Computed values

a-HfO$_2$ slab with 6.7 surface OH per nm², reaction [C6H5O3P]H* + Hf(NMe2)4 → [C6H5O3P]Hf(NMe2)3* + HNMe2 (Hf(NMe2)4 = tetrakis(dimethylamido)hafnium) at a full inhibitor layer of phenylphosphonic acid (bound by PhPO3H2 + OH* → PC6H5O3* + H* + H2O; 3.3 per nm²), less one molecule per cell,, 1.19 nm² supercell, gas pressure 10 Pa by transition-state theory on optB88-vdW//r2SCAN+rVV10 (remark: not checked against measurements; an upper limit; one patch of a glass that a learned potential made; the reference layer relaxed to a lower form; with estimated vibrations) => log₁₀ of the net reaction rate per surface site (s⁻¹) at 150 °C, side reactions ignored 4.1, log₁₀ of the net reaction rate per surface site (s⁻¹) at 250 °C, side reactions ignored 4.1, log₁₀ of the net reaction rate per surface site (s⁻¹) at 350 °C, side reactions ignored 4.0
ruthenium (0001) surface with an ordered (2×2) oxygen adlayer in hcp hollows at 1/4 monolayer coverage, tetrakis(dimethylamido)hafnium adsorbed on a full inhibitor layer of aniline (bound by aniline → C6H6N* + ½ H2; 4.0 per nm²), 1.76 nm² supercell, gas pressure 10 Pa by transition-state theory on rev-vdW-DF2//r2SCAN+rVV10 (remark: not checked against measurements; with estimated vibrations) => log10 of the fractional coverage of physisorbed or chemisorbed intact molecules in equilibrium with the gas at 250 °C, not counting reactions -10.2
TiN(111), with a full layer of O in the places of the next N, and H on one O in three, carrying the product of O-H* + CoCp2 → O-Co(C5H5)* + CpH, reaction Co(C5H5)* + H2 → CoH* + CpH, surface cell area 0.93 nm² by RPBE//r2SCAN+rVV10 (remark: not checked against measurements; the precursor's own reaction is doubtful; the reference surface isn't in its lowest form) => activation energy E$_a$ referenced to the adsorbed state 0.69 eV, apparent barrier (transition state vs. separated reactants) 0.68 eV, highest barrier measured from an on-path minimum 0.64 eV, energy change of reaction from isolated reactants to adsorbed products 0.30 eV, reaction energy to the fully separated products, referenced to the separated reactants 1.19 eV, net reaction energy with reactants and products at infinite separation and the surface annealed 1.01 eV
bare Mo(110) slab, reaction Mo(CO)6 → Mo(CO)5* + CO* at a full inhibitor layer of butyltrihydroxysilane (bound by Si(nBu)(OH)3 → SiC4H11O3* + ½ H2; 5.2 per nm²), less one molecule per cell,, surface cell area 1.54 nm² by optB88-vdW//r2SCAN+rVV10 (remark: not checked against measurements; from a constrained structure, not a true saddle; the reference layer relaxed to a lower form) => apparent barrier (transition state vs. separated reactants) 4.02 eV, activation energy E$_a$ referenced to the adsorbed state 4.67 eV, inhibitor-induced shift in transition-state energy (inhibited minus uninhibited surface, each at its best site) 8.34 eV
(2×1)-O/W(110) with 1/2 ML of O at 3-fold sites, reaction Ru(EtCp)2 → C14H17Ru* + H* (by C-H scission, on the surface's metal atoms; Ru(EtCp)2 = bis(ethylcyclopentadienyl)ruthenium) at a full inhibitor layer of aniline (bound by aniline → C6H6N* + ½ H2; 3.5 per nm²), 1.70 nm² supercell, gas pressure 10 Pa by transition-state theory on r2SCAN+rVV10 (remark: not checked against measurements; an unconfirmed saddle; the inhibitors move aside, over an unknown barrier; with estimated vibrations) => Arrhenius activation energy of the reaction from the adsorbed state at 250 °C 2.30 eV, log10 A (s⁻¹), reaction from the adsorbed state, 250 °C 13.5, log10(k/s⁻¹) from the adsorbed state at 250 °C -8.7, lg(k$_{rev}$/s⁻¹), T = 250 °C 10.9, log10 γ (γ = reaction probability per collision) at 250 °C -22.6
bare Cu(111) slab, reaction Ru(chd)(CO)3 → Ru(chd)(CO)2* + CO* (Ru(chd)(CO)3 = tricarbonyl(1,3-cyclohexadiene)ruthenium) at a full inhibitor layer of 3-hexyne (bound by hexyne → C6H9* + ½ H2; 2.7 per nm²), less one molecule per cell,, surface cell area 1.48 nm² by r2SCAN+rVV10 (remark: not checked against measurements; the inhibitors move aside, over an unknown barrier) => apparent barrier (transition state vs. separated reactants) -0.59 eV, activation energy E$_a$ referenced to the adsorbed state 0.27 eV, inhibitor-induced shift in transition-state energy (inhibited minus uninhibited surface, each at its best site) 0.46 eV, energy change of reaction from isolated reactants to adsorbed products -1.27 eV
a-TiO$_2$ slab with 4.1 surface OH per nm², TiCl4 adsorbed on a full inhibitor layer of acetylacetone (enol) (bound by Hacac + OH* → C5H7O2* + H2O; 2.0 per nm²), surface cell area 1.46 nm² by transition-state theory on r2SCAN+rVV10 (remark: not checked against measurements; one patch of a glass that a learned potential made; with estimated vibrations) => Arrhenius activation energy of molecular desorption at 250 °C 1.18 eV, lg(A/s⁻¹) for desorption of the undissociated molecule, T = 250 °C 17.6, lg(k$_{des}$/s⁻¹), molecular desorption, T = 150 °C 3.5, lg(k$_{des}$/s⁻¹), molecular desorption, T = 250 °C 6.2, lg(k$_{des}$/s⁻¹), molecular desorption, T = 350 °C 8.0
hydroxylated hexagonal La2O3(0001), with 10.0 OH per nm², reaction [C4H9S]* + MoCl5 → Cl* + [C4H9S]MoCl4 at a full inhibitor layer of butanethiol (bound by BuSH + OH* → C4H9S* + H2O; 5.8 per nm²), 1.20 nm² cell by HSE06-D3(BJ)//r2SCAN+rVV10 (remark: not checked against measurements; a higher saddle may lie on the way; an unconfirmed saddle; the slab has a lower form; the surface has many forms, and lower ones may exist) => apparent barrier (transition state vs. separated reactants) 1.90 eV
a-Al$_2$O$_3$ slab with 7.2 surface OH per nm², reaction Si3H8 → SiH(SiH3)2* + H* (with one of the surface's OH pulled off it and onto the Si in the product's settled form, so that the unit has no bond to the surface), surface cell area 1.11 nm² by ωB97M-V//r2SCAN+rVV10 (remark: r2SCAN+rVV10 missed its lab check on barriers; a higher saddle may lie on the way; one patch of a glass that a learned potential made; the slab has a lower form) => apparent barrier (transition state vs. separated reactants) 0.67 eV
amorphous MoO$_3$ with 4.1 OH/nm² (model of the native oxide on Mo), reaction O-H* + Ru(EtCp)2 → O-Ru(EtCp)* + EtCpH (Ru(EtCp)2 = bis(ethylcyclopentadienyl)ruthenium) at a full inhibitor layer of ethanol (bound by EtOH + OH* → C2H5O* + H2O; 3.4 per nm²), less one molecule per cell,, surface cell area 1.46 nm² by rev-vdW-DF2//r2SCAN+rVV10 (remark: not checked against measurements; a structure isn't fully relaxed; one patch of a glass that a learned potential made) => reaction energy to the fully separated products, referenced to the separated reactants 0.73 eV
bare Co(0001) slab, reaction CoCp(CO)2 → Co(C5H5)(CO)* + CO* (CoCp(CO)2 = dicarbonyl(cyclopentadienyl)cobalt) at a full inhibitor layer of (dimethylamino)trimethylsilane (bound by SiMe3(NMe2) → SiC5H14N* + ½ H2; 2.0 per nm²), less one molecule per cell,, 1.47 nm² supercell, gas pressure 10 Pa by transition-state theory on optB88-vdW//r2SCAN+rVV10 (remark: not checked against measurements; with estimated vibrations) => Arrhenius activation energy of the reaction from the adsorbed state at 250 °C 0.19 eV, log10(k/s⁻¹) from the adsorbed state at 250 °C 11.3, lg(k$_{rev}$/s⁻¹), T = 250 °C 8.6, log10 of the gross forward rate per site in s⁻¹ at 250 °C, not corrected for the reverse reaction 4.2
hydroxylated monoclinic ZrO2(-111), with 4.5 bridging OH per nm², carrying the product of O-H* + Ru(PhEt)(Et-chd) → O-Ru(PhEt)(Et-chd·H)*, H2 adsorbed, 1.33 nm² cell by r2SCAN+rVV10 => nearest-neighbour distance from the molecule's H to surface Zr 2.60 angstrom, Bader charge of the adsorbate 0.00 e